DFT results

Q: What does GGA-PBE give for NbMoN2 [R-3m]?
A: The lattice parameter a is 3.125 Å, the unit-cell parameter c is 14.89 Å, the mass density is 8.580 g/cc and the mean nearest-neighbor separation is 2.189 Å.

Q: What does GGA-PBE give for Co$_7$V$_6$Ge$_{16}$ [Fm$\bar{3}$m]?
A: The lattice parameter a is 11.84 Å.